DFT results

| crystal | space group | case | theory | remark | result |
|---|---|---|---|---|---|
| hydroxylated α-Al2O3(0001), with 15.3 bridging OH per nm² | - | band of the rock of CH3 bonded to Si (mixed with the bend of OH bonded to two Al; the highest in wavenumber of 3 such; 3 modes per cell) at the reacting site before the step O-SiMe3* + TiCl4 → O-TiCl3* + SiMe3Cl (earlier: SiMe3(NMe2) binds at O-H and loses NMe2 as HNMe2), 1.4 nm² cell | rev-vdW-DF2 | such values missed their lab check in r2SCAN+rVV10 | intensity-weighted ⟨ν̃_harm⟩ 819 cm-1 |
| p(2×2)-O on Ir(111) at a quarter monolayer in fcc hollows | - | band of the rock of CH3 bonded to Pt (mixed with the bend of CH bonded to two C and Pt; 6 modes per cell) at the reacting site after the step Pt(MeCp)Me3 → C9H15Pt* + H* (Pt(MeCp)Me3 dissociates at a C-H bond of the ring's methyl), 1.0 nm² cell | r²SCAN+rVV10 | such values missed their lab check in r2SCAN+rVV10; the product may have lower forms | intensity-weighted ⟨ν̃_harm⟩ 871 cm-1; vibrational wavenumber in the harmonic approximation with hydrogen exchanged for deuterium 653 cm-1 |
| saturated AlN(101̄0) with one Al–NH₂ bond per topmost Al and one N–H bond per topmost N | - | band of the antisymmetric Al-N stretch of NH bonded to three Al (one mode per cell) at the reacting site before the step N-H* + MoO2Cl2 → N-MoO2Cl* + HCl, 0.9 nm² cell | GGA-PBEsol | less sure, as it couples to atoms that were held | harmonic normal-mode frequency 655 cm-1 |
| 4H-SiC | P63mc | B on Si's site next to B on Si's site, 4H polytype, charge -1, C1 symmetry, local vibrational mode: the 3rd highest of 5, mostly of atoms other than the defect's B and B, in a phonon gap | HSE06 at r²SCAN's lattice | its lab check passed, but had no case like this | mode frequency (harmonic) 710 cm-1 |
| clean (1̄11) surface of HfO₂ in the monoclinic phase | - | gain peak (mostly the Mo-O stretch of O bonded to Mo) in the infrared difference spectrum (after less before, reacting groups only, field normal to the surface, 20 cm-1 line width) of the step MoF6 → MoF5* + F*, 1.3 nm² cell | r²SCAN+rVV10 | such values missed their lab check in r2SCAN+rVV10; other bonds also changed, which the equation doesn't show; the product may have lower forms | harmonic normal-mode frequency 1062 cm-1 |
| (101)-oriented alpha-cristobalite SiO₂ with 4.9 Q3 Si-OH surface sites per nm² | - | band of the O-H stretch of OH bonded to Hf (the 2nd highest in wavenumber of 3 such; one mode per cell) at the reacting site before the step Hf-O-H* + ZnEt2 → Hf-O-ZnEt* + C2H6 (earlier: HfCl4 binds at O-H and loses Cl as HCl, then H2O replaces the grafted group's Cl with OH, releasing HCl (three times)), 1.6 nm² cell | r²SCAN+rVV10 | such values missed their lab check in r2SCAN+rVV10 | harmonic normal-mode frequency 3852 cm-1; fundamental frequency in the Morse oscillator model 3667 cm-1; vibrational wavenumber in the harmonic approximation with hydrogen exchanged for deuterium 2806 cm-1 |
| hydroxylated m-ZrO₂(001) (7.5 μ-OH per nm²) | - | band of the O-H stretch of hydrogen-bonded OH bonded to two Zr (the higher in wavenumber of 2 such; one mode per cell) at the reacting site after the step O-H* + MoO2Cl2 → O-MoO2Cl* + HCl, 1.1 nm² cell | r²SCAN+rVV10 | such values missed their lab check in r2SCAN+rVV10; the product may have lower forms | harmonic normal-mode frequency 3441 cm-1; vibrational wavenumber in the harmonic approximation with hydrogen exchanged for deuterium 2505 cm-1 |
| clean Mo(110) | - | band of the antisymmetric C-H stretch of CH2 bonded to C and three Mo (one mode per cell) at the reacting site after the step ZnEt2 → ZnEt* + Et*, 1.1 nm² cell | rev-vdW-DF2 | such values missed their lab check in r2SCAN+rVV10; the product may have lower forms | harmonic normal-mode frequency 2596 cm-1 |
| clean Ru(0001) | - | band of the symmetric Ru-C stretch of CH3 bonded to three Ru (one mode per cell) at the reacting site after the step AlMe2(OiPr) → AlMe(OiPr)* + Me*, 1.0 nm² cell | r²SCAN+rVV10 | such values missed their lab check in r2SCAN+rVV10; the product may have lower forms | harmonic normal-mode frequency 401 cm-1; vibrational wavenumber in the harmonic approximation with hydrogen exchanged for deuterium 374 cm-1 |
| amorphous InGaZnO4 with 6.9 OH per nm² | - | band of the Si-Cl stretch of Cl bonded to Si (mixed with the Si-Si stretch of Si bonded to three Cl and Si; the higher in wavenumber of 2 such; one mode per cell) at the reacting site after the step O-Si(SiCl3)Cl2* + H2O → O-Si(SiCl3)Cl(OH)* + HCl (earlier: Si2Cl6 binds at O-H and loses Cl as HCl; SiCl3 = trichlorosilyl), 1.2 nm² cell | rev-vdW-DF2 | such values missed their lab check in r2SCAN+rVV10; one small patch, and a learned potential made the glass; the product may have lower forms | harmonic normal-mode frequency 585 cm-1 |
| diamond-cubic Ge | Fd3̄m, no. 227 | Sn_Ge–Fᵢ, at the measured lattice, charge +1, C1 but nearly Cs symmetry, local vibrational mode: the highest of 2, an asymmetric Ge-F-Sn stretch | HSE | - | harmonic mode frequency ω (64-site supercell, Brillouin zone sampled at one point) 536 cm-1 |
| clean Co(0001) | - | band of the symmetric Hf-Cl stretch of Cl bonded to Hf (one mode per cell) at the reacting site after the step HfCl4 → HfCl3* + Cl*, 0.8 nm² cell | rev-vdW-DF2 | such values missed their lab check in r2SCAN+rVV10; the product may have lower forms | harmonic normal-mode frequency 325 cm-1 |
| GaSb-I | - | Ga_Sb–Hᵢ, charge -1, Cs but nearly C3v symmetry, local vibrational mode: the highest of 5, an asymmetric Ga-H-Ga stretch | RPBE at r²SCAN's lattice | rough, as the stretch pulls hard on its neighbours | harmonic mode frequency ω (64-site supercell, Brillouin zone sampled at one point) 1794 cm-1 |
| wurtzite GaN | P63mc | Fe on Ga's site next to interstitial Be, charge +1, Cs symmetry, local vibrational mode: the 4th highest of 7, in a phonon gap | r²SCAN | its lab check passed, but had no case like this | mode frequency (harmonic) 500 cm-1 |
| bixbyite Y₂O₃ | - | Si_Y–Hᵢ, charge 0, C3 symmetry, local vibrational mode: the 2nd highest of 4, a bend or wag of H across its bond to Si, 2-fold degenerate | HSE06 at r²SCAN's lattice | the structure may be metastable in r2SCAN | mode frequency (harmonic) 915 cm-1 |
| bare Si(001) slab with the (2×1) reconstruction | - | band of the rock of GeH2 bonded to Ge (mixed with the wag of H bonded to Ge and Si; rock of GeH2 bonded to two Ge; one mode per cell) at the reacting site after the step Ge2H6(g) → Ge2H5* + H* (at the two atoms of one dimer (bare Si and bare Ge)), 2.4 nm² cell | rev-vdW-DF2 | the product may have lower forms | harmonic normal-mode frequency 412 cm-1 |
| amorphous Si₃N₄ surface carrying 4.3 × 10¹⁴ NH₂/cm² and 4.3 × 10¹⁴ NH/cm² | - | band of the scissor of NH2 bonded to Si (4 modes per cell) at the reacting site after the step N-H* + SiMe3(NMe2) → N-SiMe3* + HNMe2, 1.2 nm² cell | GGA-PBEsol | such values missed their lab check in r2SCAN+rVV10; one small patch, and a learned potential made the glass; the product may have lower forms | intensity-weighted ⟨ν̃_harm⟩ 1486 cm-1 |
| c-In₂O₃ | - | Mg_In–Si_In, charge 0, C1 symmetry, local vibrational mode: the 3rd highest of 6 found about its light atoms | RPBE at r²SCAN's lattice | its lab check passed, but had no case like this; the structure may be metastable in r2SCAN; further local modes may be missing | mode frequency (harmonic) 703 cm-1 |
| CuAu-I ordered InGaAs₂ | - | Be_Ga defect, In and Ga in alternate (001) planes (the real alloy is mostly random), charge -1, D2d symmetry, local vibrational mode: the highest of 2, 2-fold degenerate | PBEsol at r²SCAN's lattice | - | harmonic mode frequency ω (64-site supercell, Brillouin zone sampled at one point) 448 cm-1 |
| clean Rh(111) | - | band of the skeletal bend at CH bonded to two C and Rh (the 2nd highest in wavenumber of 3 such; 2 modes per cell) at the reacting site before the step C5H5* + H* → CpH (earlier: CpH dissociates at a bond to H), 1.0 nm² cell | GGA-PBEsol | such values missed their lab check in r2SCAN+rVV10 | intensity-weighted ⟨ν̃_harm⟩ 592 cm-1 |
| cubic InP | F4̄3m, no. 216 | Si_In–Va_In, charge -1, C1 symmetry, local vibrational mode: the highest of 7, mainly a stretch of P-Si | PBEsol at r²SCAN's lattice | - | harmonic mode frequency ω (64-site supercell, Brillouin zone sampled at one point) 434 cm-1 |
| 2H-WS2 | P63/mmc | C on S's site next to a vacancy of W, 2H polytype, at the measured lattice, charge -2, C1 symmetry, local vibrational mode: the highest of 4 | r²SCAN | - | mode frequency (harmonic) 783 cm-1; ω_harm (¹²C → ¹³C at the defect's C) 755 cm-1 |
| cubic BAs | F4̄3m, no. 216 | Si_B–Hᵢ, charge 0, C3v symmetry, local vibrational mode: the highest of 4, mainly a stretch of Si-H | PBEsol at r²SCAN's lattice | - | harmonic mode frequency ω (64-site supercell, Brillouin zone sampled at one point) 1738 cm-1 |
| rock-salt MgO | - | B_Mg–Ti_Mg, charge +3, Cs symmetry, local vibrational mode: the 2nd highest of 4 | RPBE at r²SCAN's lattice | its lab check passed, but had no case like this | mode frequency (harmonic) 1123 cm-1 |